Calculated properties

Within GGA-PBE, carbon substituting for arsenic in 2H-gallium arsenide (12.5% C doping) is found to have a calculated E_LUMO − E_HOMO of 0.000 eV. Within GGA-PBE, a neutral oxygen vacancy in gamma-nickel orthosilicate (28-atom supercell) (remark: doubtful: the moment doesn't fit the electron count, so bands are partly filled on this k-mesh) is found to have a calculated E_LUMO − E_HOMO of 0.000 eV. Within GGA-PBEsol, Al substituting for Cd (site 1 of 3) in Cd3HgSe4 (space group P3m1) (1 in 12) is found to have a calculated E_LUMO − E_HOMO of 0.000 eV. Within r²SCAN, Ga2In3As5 (space group Cm) is found to have a calculated E_LUMO − E_HOMO of 0.071 eV. Within GGA-PBEsol, zirconium substituting for hafnium in Hf2Sn2S7Te (space group Cm) (substituted fraction x = 1/4) is found to have a calculated E_LUMO − E_HOMO of 0.000 eV. Within r²SCAN, a neutral gallium vacancy in In3GaPSb3 (space group Amm2) (32-atom supercell) is found to have a calculated E_LUMO − E_HOMO of 0.000 eV. Te substituting for As (site 2 of 3) in In3GaSbAs3 (space group Pmm2) (under +1% of biaxial strain in the (001) plane ({001} on the underlying tetragonal axes), 8.33% Te) was studied in GGA-PBEsol, where its calculated E_LUMO − E_HOMO equals 0.000 eV. Calcium substituting for yttrium in YSc2InN4 (space group I-4m2) (substituted fraction x = 1/4) was studied in vdW-DF-cx, where its calculated E_LUMO − E_HOMO equals 0.000 eV. Within PBE+D3(BJ), InGaTe2 (space group P-6m2) is found to have a calculated E_LUMO − E_HOMO of 0.179 eV. Within GGA-PBE, Sn2Pt2SbS7 (space group Pm) (middle impurity pair) is found to have a calculated E_LUMO − E_HOMO of 0.000 eV. Within GGA-PBE, silicon substituting for antimony in InGaPSb (space group Pmm2) (substituted fraction x = 1/8) is found to have a calculated E_LUMO − E_HOMO of 0.000 eV. Within GGA-PBE, arsenic substituting for selenium (site 2 of 2) in SnSSe (space group C2) (substituted fraction x = 1/8) is found to have a calculated E_LUMO − E_HOMO of 0.000 eV.